| Crystal | Symmetry | Functional | Result |
|---|---|---|---|
| ordered Hf$_{0.5}$Zr$_{0.5}$O$_{2}$ | I4$_{1}$/a, #88 | PBEsol | calculated lowest direct band-gap energy E$_{dir}$ 4.243 eV |
| Hf2 Ni1 Pt1 Si2 | P2$_{1}$/m, #11 | SevenNet-l3i5 (machine-learned potential) | lowest zone-center optical phonon frequency (negative if imaginary) 63.65 cm^-1 |